DFT results

With r2SCAN meta-GGA, we obtain for In2Ga2PAs3 [P3m1] a mean atomic volume of 24.9 Å³/atom.